formula; case; method; result
gaseous SrCl2⁻; doublet, anion of: strontium dichloride; ωB97X-D3(BJ); "net atomic charge of strontium in the Hirshfeld scheme 0.08 e; charge on each chlorine atom by Hirshfeld partitioning -0.54 e; Hirshfeld spin density on Sr 0.97; per-atom Cl Hirshfeld spin population 0.02"
gaseous SrH2; name: strontium dihydride; ωB97X-D3(BJ); "net atomic charge of strontium in the Hirshfeld scheme 0.72 e; charge on each hydrogen atom by Hirshfeld partitioning -0.36 e"
gaseous SrCl⁺; singlet, cation of: strontium monochloride; ωB97X-D3(BJ); "net atomic charge of strontium in the Hirshfeld scheme 1.35 e; net atomic charge of chlorine in the Hirshfeld scheme -0.35 e"